First-principles data

Within r2SCAN, Pca2₁ Hf0.5Zr0.5O2:N (6.25% anion-site substitution, 3.12% of O sites vacant for charge compensation) (mechanically free, single Hf16Zr16O58N4 SQS, monodomain, long axis as 1, polarization as 3, sign of P taken from the fluorite reference) (remark: not checked against measurements) is found to have an elastic tensor component C44 of 77 GPa, an elastic tensor component C55 of 74 GPa and an elastic tensor component C66 of 102 GPa.

Within PBEsol, Pca2_1 Hf0.5Zr0.5O2:(La,Sc) with 6.25% La and 6.25% Sc on the cation sublattice and 3.12% charge-compensating V_O on the O sublattice (mechanically free, single Hf14Zr14La2Sc2O62 SQS, monodomain, long axis as 1, polarization as 3, sign of P taken from the fluorite reference) (remark: not checked against measurements; the polar phase is strongly distorted) is found to have an elastic tensor component C44 of 66 GPa, an elastic tensor component C55 of 53 GPa and an elastic tensor component C66 of 85 GPa.

Hf0.5Zr0.5O2 in the polar orthorhombic Pca2_1 phase ((011) layer strained biaxially by -3%, random alloy modelled by a single Hf16Zr16O64 SQS, no domain walls, long axis as 1 and polarization direction as 3, fluorite taken as the nonpolar reference) was studied in r2SCAN (remark: not checked against measurements), where its elastic tensor component C44 equals 86 GPa, its elastic tensor component C55 equals 101 GPa and its elastic tensor component C66 equals 145 GPa.

polar orthorhombic ZrO2 with Ce substituting for 25% of the cations (mechanically free, single Zr24Ce8O64 SQS, monodomain, long axis as 1, polarization as 3, sign of P taken from the fluorite reference) was studied in r2SCAN (remark: not checked against measurements; the polar phase is strongly distorted), where its elastic tensor component C44 equals 69 GPa, its elastic tensor component C55 equals 58 GPa and its elastic tensor component C66 equals 86 GPa.

polar orthorhombic (Pca21) Hf0.5Zr0.5O2 with Gd on 12.5% of the cation sites and compensating vacancies on 3.12% of the O sites ((111) film at +2% biaxial strain, one quasi-random Hf14Zr14Gd4O62 cell, single domain, axis 1 the long one and 3 along the polarization as counted from fluorite) was studied in r2SCAN+rVV10 (remark: not checked against measurements; the polar phase is strongly distorted), where its elastic tensor component C44 equals 66 GPa, its elastic tensor component C55 equals 50 GPa and its elastic tensor component C66 equals 71 GPa.

Within r2SCAN, polar orthorhombic (Pca21) ZrO2 with Lu on 6.25% of the cation sites and compensating vacancies on 1.56% of the O sites ((001) film at -2% biaxial strain, one quasi-random Zr30Lu2O63 cell, single domain, axis 1 the long one and 3 along the polarization as counted from fluorite) (remark: not checked against measurements) is found to have an elastic tensor component C44 of 83 GPa, an elastic tensor component C55 of 85 GPa and an elastic tensor component C66 of 126 GPa.

Within HSE06, polar orthorhombic (Pca21) ZrO2 with Y on 12.5% of the cation sites and F on 6.25% of the anion sites (stress-free, one quasi-random Zr28Y4O60F4 cell, single domain, axis 1 the long one and 3 along the polarization as counted from fluorite) (remark: not checked against measurements) is found to have an elastic tensor component C44 of 81 GPa, an elastic tensor component C55 of 75 GPa and an elastic tensor component C66 of 107 GPa.

HfO2 in the polar orthorhombic Pca2_1 phase (coherently strained (001) film, -1% biaxial, single ferroelectric domain, 1-axis long, 3-axis parallel to the fluorite-referenced polarization) was studied in r2SCAN (remark: not checked against measurements), where its elastic tensor component C44 equals 100 GPa, its elastic tensor component C55 equals 102 GPa and its elastic tensor component C66 equals 148 GPa.

Within PBEsol, Pca2_1 HfO2:(Gd,Sc) with 3.12% Gd and 3.12% Sc on the cation sublattice and 1.56% charge-compensating V_O on the O sublattice (mechanically free, single Hf30GdScO63 SQS, monodomain, long axis as 1, polarization as 3, sign of P taken from the fluorite reference) (remark: not checked against measurements) is found to have an elastic tensor component C44 of 84 GPa, an elastic tensor component C55 of 83 GPa and an elastic tensor component C66 of 120 GPa.

Within r2SCAN+rVV10, 12.5 cat% Y-doped polar orthorhombic HfO2 (Pca21) with charge-compensating vacancies on 3.12% of the oxygen sites and dopants sequentially filling neighboring cation layers perpendicular to the c axis (unstressed Hf28Y4O62 supercell, single-domain, long axis labelled 1, positive 3 along the polarization relative to the fluorite parent phase) (remark: not checked against measurements; a more distorted form of the stress-free polar phase is lower) is found to have an elastic tensor component C44 of 86 GPa, an elastic tensor component C55 of 82 GPa and an elastic tensor component C66 of 112 GPa.

polar orthorhombic (Pca21) HfO2 with N on 1.56% of the anion sites and F on 1.56% of the anion sites (unstressed Hf32O62NF supercell, single-domain, long axis labelled 1, positive 3 along the polarization relative to the fluorite parent phase) was studied in r2SCAN+rVV10 (remark: not checked against measurements), where its elastic tensor component C44 equals 97 GPa, its elastic tensor component C55 equals 98 GPa and its elastic tensor component C66 equals 139 GPa.

Within PBEsol, Pca2₁ HfO2:N (3.12% anion-site substitution, 1.56% of O sites vacant for charge compensation) (epitaxial (111) film, +2% in-plane biaxial strain, Hf32O61N2 supercell, single domain, 1 = long axis, 3 = direction of P with fluorite as reference) (remark: not checked against measurements) is found to have an elastic tensor component C44 of 80 GPa, an elastic tensor component C55 of 68 GPa and an elastic tensor component C66 of 107 GPa.